B on C's site with added H near the interface of SiO2 on the polar faces of 4H-SiC, 3.8 Å into the 4H-SiC from interface 1, the Si face, (0001), of 4H-SiC against SiO2 by HSE06 (remark: one site in one model; the passivant doesn't stay bonded at the defect) => total spin moment in charge state -2 0.00 μ_B